First-principles data

Task: estimate the DFT-LDA result for VSnS4 (P-3m1) (remark: doubtful).
Answer: density of states within about 0.2 eV of the Fermi level 0.324 states/eV per atom and spin polarisation near the Fermi level 75.22 %

Task: estimate the GGA-PBE result for SiSn (P6$_3$/mmc, #194).
Answer: density of states within about 0.2 eV of the Fermi level 0.501 states/eV per atom